Formula, Space group, Method, Calculated density [g/cc], Atomization energy per atom [eV atom⁻¹], D(EF) [per eV per atom]
HgGe, "R-3m, rhombohedral", r2SCAN+rVV10, 7.95, 2.21, 0.229